Computed values

Within RPBE on rescaled rev-vdW-DF2 geometries, Mn in place of one Ru atom 3.9 Å below the stepped Ru(10-15) surface (remark: the same calculation in rev-vdW-DF2 missed its lab check on pure metals) is found to have a substitution energy (Mn taken from a free Mn atom, Ru returned to solid Ru) of -3.25 eV.
Sc substituting for one Si atom at a depth of 4.1 Å in Si-terminated NbSi2(10-12) was studied in r²SCAN+rVV10 on rescaled rev-vdW-DF2 geometries (remark: the same calculation in rev-vdW-DF2 missed its lab check on pure metals), where its substitution energy (Sc taken from solid Sc, Si returned to solid Si) equals 1.31 eV.
the Ti5Si3(0001) slab with one Pt atom substituted at the Ti site 3.8 Å below its Si/Ti-terminated surface was studied in RPBE on rescaled rev-vdW-DF2 geometries (remark: the same calculation in rev-vdW-DF2 missed its lab check on pure metals), where its substitution energy (Pt taken from solid Pt, Ti returned to solid Ti) equals 0.08 eV.
Within r2SCAN, substitutional bismuth on an molybdenum site in a-Mo2C (site average) (remark: not checked against measurements; a learned potential made the glass) is found to have a substitution energy (against bulk Bi and bulk Mo) of 2.95 eV.
H in place of one Ir atom 1.8 Å below the Ir(100) surface (H sits at the side of the vacancy, whose formation is included) was studied in r²SCAN+rVV10 on rescaled rev-vdW-DF2 geometries (remark: the same calculation in rev-vdW-DF2 missed its lab check on pure metals; the real surface reconstructs, unlike this one; metastable, as the impurity lies lower away from the site), where its substitution energy (H taken from gaseous ½ H2, Ir returned to solid Ir) equals 1.76 eV and its segregation energy (from the like site 3.8 Å deep, negative if this site is favored) equals -0.24 eV.
Within RPBE on rescaled rev-vdW-DF2 geometries, S substituting for one Mo atom at a depth of 1.7 Å in Si-terminated hexagonal MoSi2(10-11) (S displaced from the lattice site after relaxation) (remark: the same calculation in rev-vdW-DF2 missed its lab check on pure metals; metastable, as the impurity lies lower away from the site) is found to have a substitution energy (S taken from gaseous H2S minus H2, Mo returned to solid Mo) of 1.75 eV and a segregation energy (from the like site 4.6 Å deep, negative if this site is favored) of -2.64 eV.
Within r2SCAN, substitutional zirconium on an ruthenium site in a-Ru72B28 (site average) (remark: not checked against measurements; a learned potential made the glass) is found to have a substitution energy (against bulk Zr and bulk Ru) of -1.11 eV.
substitutional zirconium on an titanium site in a-TiSi (site average) was studied in PBEsol on r²SCAN geometries (remark: not checked against measurements; a learned potential made the glass), where its substitution energy (against bulk Zr and bulk Ti) equals -0.11 eV.
H in place of one Si atom 0.4 Å below the Si-terminated TaSi2(10-12) surface (H sits at the side of the vacancy, whose formation is included) was studied in RPBE on rescaled rev-vdW-DF2 geometries (remark: the same calculation in rev-vdW-DF2 missed its lab check on pure metals), where its substitution energy (H taken from gaseous ½ H2, Si returned to solid Si) equals 0.42 eV and its segregation energy (from the like site 4.2 Å deep, negative if this site is favored) equals -2.00 eV.
Within BEEF-vdW on rescaled rev-vdW-DF2 geometries, Ag in place of one Mo atom 4.6 Å below the Mo(100) surface (remark: the same calculation in rev-vdW-DF2 missed its lab check on pure metals) is found to have a substitution energy (Ag taken from solid Ag, Mo returned to solid Mo) of 2.17 eV.
Within PBEsol on r²SCAN geometries, Zr on Ta's site in amorphous Ta40W35Si25 (mean over sites) (remark: not checked against measurements; a learned potential made the glass; only 2 sites gave a value) is found to have a substitution energy (against bulk Zr and bulk Ta) of -0.06 eV.
Within RPBE on rescaled rev-vdW-DF2 geometries, the TiSi(210) slab with one W atom substituted at the Ti site 0.8 Å below its Si/Ti-terminated surface (in the b < c < a setting) (remark: the same calculation in rev-vdW-DF2 missed its lab check on pure metals) is found to have a substitution energy (W taken from solid W, Ti returned to solid Ti) of 1.12 eV and a segregation energy (from the like site 5.1 Å deep, negative if this site is favored) of -0.20 eV.
substitutional niobium on an tantalum site in a-Ru37Ta37N26 (site average) was studied in RPBE on r²SCAN geometries (remark: not checked against measurements; a learned potential made the glass; only 2 sites gave a value), where its substitution energy (against bulk Nb and bulk Ta) equals 0.05 eV.
Within rev-vdW-DF2, Pd in place of one Ni atom 3.3 Å below the Ni/Si-terminated NiSi(010) surface (axes b < a < c) (remark: this method missed its lab check on pure metals) is found to have a substitution energy (Pd taken from solid Pd, Ni returned to ferromagnetic solid Ni) of 0.21 eV and a segregation energy (from the like site 5.0 Å deep, negative if this site is favored) of -0.01 eV.
Within PBEsol on r²SCAN geometries, substitutional boron on an hafnium site in a-Hf41Si11N48 (site average) (remark: not checked against measurements; a learned potential made the glass) is found to have a substitution energy (against bulk B and bulk Hf) of 2.99 eV.
Nb on Cu's site in amorphous Cu50Ta50 (mean over sites) was studied in RPBE on r²SCAN geometries (remark: not checked against measurements; a learned potential made the glass; only 2 sites gave a value), where its substitution energy (against bulk Nb and bulk Cu) equals 0.52 eV.
Al-for-N substitution at one site 2.1 Å below the TiN(100) surface was studied in rev-vdW-DF2 (remark: this method missed its lab check on pure metals; metastable, as a structure with a displaced host atom lies over 1 eV lower), where its substitution energy (Al taken from solid Al, N returned to gaseous NH3 minus 3/2 H2) equals 7.63 eV.
Sc in place of one Al atom in the top plane of the Al-terminated RuAl(100) surface was studied in r²SCAN+rVV10 on rescaled rev-vdW-DF2 geometries (remark: the same calculation in rev-vdW-DF2 missed its lab check on pure metals), where its substitution energy (Sc taken from solid Sc, Al returned to solid Al) equals -0.45 eV and its segregation energy (from the like site 5.8 Å deep, negative if this site is favored) equals -0.81 eV.
Within PBEsol on r²SCAN geometries, Y on W's site in amorphous Ru46W28N26 (mean over sites) (remark: not checked against measurements; a learned potential made the glass; only 2 sites gave a value) is found to have a substitution energy (against bulk Y and bulk W) of -1.17 eV.
Within RPBE on r²SCAN geometries, substitutional silver on an titanium site in a-TiB2 (site average) (remark: not checked against measurements; a learned potential made the glass) is found to have a substitution energy (against bulk Ag and bulk Ti) of 3.36 eV.
N-terminated ε-TaN(10-11) with one Ta atom 3.3 Å below the surface replaced by Rh was studied in RPBE on rescaled rev-vdW-DF2 geometries (remark: the same calculation in rev-vdW-DF2 missed its lab check on pure metals), where its substitution energy (Rh taken from solid Rh, Ta returned to solid Ta) equals 2.93 eV.
Within BEEF-vdW on rescaled rev-vdW-DF2 geometries, a single silver atom in place of Ni in the top plane of the ferromagnetic Ni (100) surface (remark: the same calculation in rev-vdW-DF2 missed its lab check on pure metals) is found to have a substitution energy (Ag taken from solid Ag, Ni returned to ferromagnetic solid Ni) of -0.15 eV and a segregation energy (from the like site 5.2 Å deep, negative if this site is favored) of -1.32 eV.
Within BEEF-vdW on rescaled rev-vdW-DF2 geometries, one Ir atom filling a single W vacancy 5.1 Å beneath the Si-terminated (112) facet of tetragonal-phase WSi2 (remark: the same calculation in rev-vdW-DF2 missed its lab check on pure metals) is found to have a substitution energy (Ir taken from solid Ir, W returned to solid W) of 0.11 eV.
the CsCl-type RuSi(110) slab with one Sc-for-Si substitution 2.1 Å below its Ru/Si-terminated surface was studied in rev-vdW-DF2 (remark: this method missed its lab check on pure metals), where its substitution energy (Sc taken from solid Sc, Si returned to solid Si) equals -0.73 eV and its segregation energy (from the like site 4.2 Å deep, negative if this site is favored) equals 0.13 eV.
Within BEEF-vdW on rescaled rev-vdW-DF2 geometries, one zinc atom incorporated on the nickel sublattice of NiAl at 1.4 Å below the aluminum-terminated (100) face (remark: the same calculation in rev-vdW-DF2 missed its lab check on pure metals; the clean slab may be magnetic) is found to have a substitution energy (Zn taken from solid Zn, Ni returned to ferromagnetic solid Ni) of 1.56 eV.
substitutional hafnium on an zirconium site in a-Cu50Zr50 (site average) was studied in r2SCAN (remark: not checked against measurements; a learned potential made the glass; only 1 site gave a value), where its substitution energy (against bulk Hf and bulk Zr) equals 0.00 eV.
Within RPBE on rescaled rev-vdW-DF2 geometries, Si-terminated MnP-type RhSi(011) with one Si atom replaced by Ir at a depth of 2.6 Å (b < a < c setting) (remark: the same calculation in rev-vdW-DF2 missed its lab check on pure metals) is found to have a substitution energy (Ir taken from solid Ir, Si returned to solid Si) of 3.30 eV and a segregation energy (from the like site 4.2 Å deep, negative if this site is favored) of -0.29 eV.
Within RPBE on r²SCAN geometries, substitutional germanium on an tantalum site in a-TaB2 (site average) (remark: not checked against measurements; a learned potential made the glass) is found to have a substitution energy (against bulk Ge and bulk Ta) of 3.64 eV.
Within PBEsol on r²SCAN geometries, substitutional lanthanum on an tungsten site in a-W4N (site average) (remark: not checked against measurements; a learned potential made the glass) is found to have a substitution energy (against bulk La and bulk W) of 2.52 eV.
the H_Co defect 3.8 Å beneath the Co/Si-terminated (110) surface of CoSi2 (H displaced to one side of the vacant site, energy includes forming the vacancy) was studied in r²SCAN+rVV10 on rescaled rev-vdW-DF2 geometries (remark: the same calculation in rev-vdW-DF2 missed its lab check on pure metals), where its substitution energy (H taken from gaseous ½ H2, Co returned to ferromagnetic solid Co) equals 2.39 eV.
Within rev-vdW-DF2, Al-terminated γ-TiAl(110) with one Al atom replaced by H at a depth of 2.7 Å (indices of the four-atom cell, H sits at the side of the vacancy, whose formation is included) (remark: this method missed its lab check on pure metals) is found to have a substitution energy (H taken from gaseous ½ H2, Al returned to solid Al) of 2.06 eV and a segregation energy (from the like site 5.5 Å deep, negative if this site is favored) of 0.07 eV.
Y on Zr's site in amorphous Zr41Si11N48 (mean over sites) was studied in RPBE on r²SCAN geometries (remark: not checked against measurements; a learned potential made the glass), where its substitution energy (against bulk Y and bulk Zr) equals 0.24 eV.